Computed values

When one nitrogen atom captured by a single vacancy in Al [No. 225] (N coordination: 4 Al, incl. E_f(vacancy), N source: N2 gas) is calculated with RPBE on rescaled r2SCAN geometries (remark: not checked against measurements; a site further from the vacancy may bind it more), the solution energy without ZPE correction is 0.26 eV and the solution energy E_sol with r²SCAN ZPE is 0.29 eV.
When Ru interstitial in a-Ga2O3 (charge state -1, EF at midgap, averaged over the lowest-energy site of each cell) is calculated with HSE06 on r2SCAN geometries (remark: not checked against measurements; a learned potential made the glass; charge or spin leaves the guest in some cells; an electronic state is unsure), the incorporation energy relative to an isolated Ru atom is -0.81 eV.